DFT results

Crystal & Symmetry & Case & Method & Remark & Work function Φ [eV] & measured \\
\hline
SrLa$_{4}$Te$_{5}$ & I4/mmm, tetragonal & (100) surface, 9.1 Å thin film & r2SCAN & - & 2.66 & - \\
PdCu$_{8}$ & - & (100)-oriented slab, approx. thickness: 12 Å, orientation: {110} (parent cubic basis) & MS-PBEl & - & 4.33 & - \\
IrCo4Pt & P-3m1 & (11-20) surface, 7.8 Å film & HSE06 & - & 4.49 & - \\
Y$_{3}$ZnGa$_{3}$Ge$_{2}$ & P$\bar{6}$2m, hexagonal & (10$\bar{1}$0) surface, 18.3 Å thin film & vdW-DF2 & - & 3.42 & - \\
Y$_{3}$ZnGa$_{2}$ & P$\bar{3}$m1, trigonal & (10$\bar{1}$0) surface, 4.3 Å thin film & HSE06 & - & 3.25 & - \\
Zr$_{3}$CoSi$_{2}$ & Pnma, orthorhombic & (100) surface, 10.5 Å thin film & PBEsol & - & 4.04 & - \\
MgAgSn & F-43m & (110) surface, 18.2 Å film & LDA & - & 4.49 & - \\
Ta$_{5}$Ru$_{6}$Pt & Immm, orthorhombic & (001) surface, 19.0 Å thin film & PBEsol & - & 4.75 & - \\
Pt2PdIn4 & - & (10-11) film, about 7 Å thick (on the ordered crystal's own axes), with Ga for the outermost In & HSE06 & - & 4.40 & - \\
WNi$_{2}$ & - & (110)-oriented slab, ≈11-Å-thick layer, film plane {111} in the underlying cubic frame, outermost Ni exchanged for Co & HSE06 & doubtful & 5.02 & - \\
Co & Fm-3m & (111) surface, 4.0 Å film & PBEsol & - & 5.15 & Co (fcc, Fm-3m): work function 5 eV \\
ScPdP & P$\bar{6}$2m, hexagonal & (10$\bar{1}$0) surface, 5.7 Å thin film & r2SCAN & - & 3.25 & - \\
Ag4Zn5 & I4/mmm & (100) surface, 12.4 Å film & r2SCAN & - & 4.16 & - \\
Co$_{2}$AlSi & P4/mmm, tetragonal & (110) surface, 7.6 Å thin film & SCAN+rVV10 & - & 5.11 & - \\
V$_{3}$N$_{2}$ & R$\bar{3}$c, rhombohedral & (0001) surface, 4.7 Å thin film & PBEsol & - & 5.22 & - \\
NiAg$_{8}$ & I4/mmm, tetragonal & (110) surface, 6.0 Å thin film & r2SCAN & - & 4.27 & - \\
WMo$_{2}$CrN$_{4}$ & P$\bar{6}$m2, hexagonal & (11$\bar{2}$0) surface, 5.6 Å thin film & HSE06 & - & 4.51 & - \\
Ru$_{2}$Co$_{2}$NiSi$_{10}$ & - & (110)-oriented slab, thickness: approx. 9 Å, indexing: ordered cell, substitution: W for outermost Co & HSE12 & - & 4.15 & - \\
Mn2AsSb & P-6m2 & (11-20) surface, 3.7 Å film & PBEsol & - & 4.60 & - \\
Zr$_{2}$RuGa$_{3}$ & P6$_{3}$/mmc, hexagonal & (10$\bar{1}$0) surface, 4.5 Å thin film & r2SCAN & - & 3.52 & - \\
Pd$_{8}$Cu & - & (110)-oriented slab, ≈12-Å-thick layer, film plane {100} in the underlying cubic frame, outermost Pd exchanged for Pt & r2SCAN & - & 5.75 & - \\
TaSnPtS$_{6}$ & - & neutral S vacancy (next to 1 Pt and 2 Sn) in a sheet, 27 atoms per supercell & PBEsol & doubtful & 5.33 & - \\
AuAg$_{6}$Zn$_{2}$ & C2/m, monoclinic & (110) surface, 11.4 Å thin film & HISS & - & 4.09 & - \\
Ba$_{5}$Zn$_{4}$Ga & P4/mmm, tetragonal & (101) surface, 11.7 Å thin film & r2SCAN & - & 2.77 & - \\
Fe$_{5}$Al$_{6}$ & Immm, orthorhombic & (001) surface, 17.7 Å thin film & MGGAC & doubtful & 4.74 & - \\
Mo$_{2}$Al & P$\bar{3}$m1, trigonal & (10$\bar{1}$1) surface, 6.6 Å thin film & HSE06 & - & 3.90 & - \\
Nb$_{4}$N$_{5}$ & I4/m, tetragonal & (110) surface, 19.3 Å thin film & r2SCAN & - & 3.41 & - \\
RhPt & I41/amd & (110) surface, 6.8 Å film & r2SCAN+SOC & - & 4.76 & - \\
Mn$_{2}$Ni$_{4}$Zn$_{3}$ & C2/m, monoclinic & (100) surface, 11.2 Å thin film & r2SCAN & - & 4.06 & - \\
CoCu$_{2}$Al$_{3}$ & P3m1, trigonal & (11$\bar{2}$0) surface, 8.2 Å thin film & PBEsol & - & 4.21 & - \\
BaCuSn & P4/nmm, tetragonal & (100) surface, 4.7 Å thin film & PBEsol & - & 2.76 & - \\
RhPt2Pd8 & C2/m & (001) surface, 11.8 Å film & r2SCAN & - & 4.93 & - \\